Simulation summary

Calculations on orthorhombic Ca<sub>6</sub>CuAg<sub>2</sub> in #71 with r²SCAN yield an average QTAIM atomic volume of Ca of 21.0 Å^3, an average QTAIM atomic volume of Cu of 53.5 Å^3 and an average QTAIM atomic volume of Ag of 47.9 Å^3.
Calculations on monoclinic HfSe<sub>2</sub>S in #11 with r²SCAN+rVV10 yield an electric field gradient V<sub>zz</sub> at Hf of 6.53 ×10²¹ V/m², a hafnium electric field gradient (EFG) asymmetry parameter of 0.53, a Hf quadrupolar coupling constant C<sub>Q</sub> (absolute value) of 532 MHz, a maximum hafnium nuclear quadrupole resonance (NQR) frequency of 111 MHz, an electric field gradient V<sub>zz</sub> at S of -1.79 ×10²¹ V/m² and a sulfur electric field gradient (EFG) asymmetry parameter of 0.93.
Calculations on Mn3Fe2Sb(PO4)6 in P1 with r²SCAN+U yield a magnetic moment of 0.00 μ_B/atom.
Calculations on hexagonal Hf<sub>6</sub>FeTe<sub>2</sub> in #189 with r²SCAN with spin–orbit coupling yield a magnetocrystalline anisotropy energy per unit volume of 0.19 MJ/m³ and a magnetic anisotropy energy (MAE) of 0.22 meV per magnetic atom.
Calculations on Ca3Bi2F in Pnma with r²SCAN+rVV10 yield a Fermi-level DOS including spin-orbit effects of 0.18 per eV per atom.
With r²SCAN shifted to the HSE06 gap, we obtain for rhombohedral AlNb<sub>3</sub>(PO<sub>4</sub>)<sub>6</sub> in #146 a static index of refraction (electronic only) of 1.77, an optical permittivity ε<sub>opt</sub> of 3.14, an index of refraction at 589 nm of 1.81, a long-wavelength birefringence of 0.016, a Δn(589 nm) of 0.019 and a V<sub>d</sub> of 25.
With HSE06, we obtain for monoclinic Mg<sub>3</sub>Si<sub>4</sub>O<sub>10</sub>(O<sub>2</sub>) in #9 a calculated minimum direct energy gap of 5.52 eV and a calculated energy gap including spin-orbit interaction of 5.52 eV.
Calculations on hexagonal SnP<sub>3</sub>O<sub>9</sub> in #188 with r²SCAN shifted to the HSE06 gap yield an ordinary-ray index of refraction at a wavelength of 589 nm of 1.65 and a refractive index n<sub>c</sub> at 589 nm of 0.00.